Formula & Space group & System & Theory & Result \\
\hline
AlB2-type ZrB2 & P6/mmm & Co substituting for Zr, 1 in 8 & LDA+SOC & density of states within about 0.4 eV of the Fermi energy 0.259 states/eV per atom; total spin magnetic moment of the cell 1.425 μ_B; maximum local spin moment 1.164 μ_B; max. abs. orbital moment on a single atom 0.071 μ_B \\
SnPd5 & R32 & (10-10) face, 6.9 Å slab & r2SCAN & calculated E_gap 0.0 eV \\
ZnCo2ScGe2 & P-3m1 & - & PBEsol+DMFT & maximum dynamically screened moment of a d shell in the paramagnetic state 0.145 μ_B; largest instantaneous d-shell magnetic moment 1.366 μ_B; m*/m_band 1.290 \\
PtPd4Cu4 & I4/mmm & (100) surface, 8.0 Å film & r2SCAN+SOC & density of states within about 0.2 eV of the Fermi energy 1.011 states/eV per atom \\